| Formula | Space group | System | Functional | Remark | Result |
|---|---|---|---|---|---|
| rhombohedral Be4 Ca1 P2 Si1 | R-3m, #166 | (10-14) surface | r2SCAN meta-GGA | - | ionization potential 3.47 eV |
| MgV2Se3 | P63/mcm | double counting: following, bands: r2scan, kelvin: 600 | r2SCAN+DMFT at 600 K | - | share of one kind of magnetic ion in the states at the poorer edge of the gap by DMFT 88 % |
| YGa3N4 | I-42m | - | r2SCAN meta-GGA | - | formation energy -0.79 eV per atom |
| tetragonal B10 P10 Si1 | I4_1md, #109 | - | r2SCAN meta-GGA | - | theoretical band gap 0.91 eV |
| monoclinic Al1 Cl4 O2 W1 | C2/m, #12 | - | r2SCAN+U+rVV10 | - | bulk modulus 44 GPa |
| monoclinic Ba4 F1 Mn2 O11 Sb1 Ta1 | Cm, #8 | - | r2SCAN meta-GGA | not an altermagnet | spin polarisation of a current along its best direction 0.00 %; largest altermagnetic splitting 0.00 eV; mean altermagnetic splitting 0.000 eV |
| cubic La3 O4 | I-43d, #220 | - | a learned potential, on a structure that the potential relaxed and DFT didn't | - | volume by a learned potential, on a structure that it relaxed and DFT didn't 15.02 Å³ per atom; formation energy by a learned potential, on a structure that it relaxed and DFT didn't -3.391 eV per atom; energy above rivals by a learned potential, on a structure that it relaxed and DFT didn't 180 meV per atom |
| orthorhombic Ga2 Si4 Sr1 | Cmc2_1, #36 | no spin | r2SCAN meta-GGA | - | volume 20.7 Å³ per atom |
| triclinic Ge1 Mo1 O6 Ti1 | P-1, #2 | - | r2SCAN+U | - | largest atomic moment 1.07 μB; magnetisation 0.00 T; lead of parallel spins over the best other order -105 meV per magnetic atom |
| Al3Sn2F17 | C2/m | - | HSE06 hybrid DFT | - | theoretical band gap 6.15 eV |
| orthorhombic Pt1 Ta1 | Pmma, #51 | - | r2SCAN meta-GGA | - | formation energy -0.67 eV per atom |
| orthorhombic Al5 In1 Mn3 | Cmcm, #63 | - | r2SCAN meta-GGA | - | volume 15.7 Å³ per atom |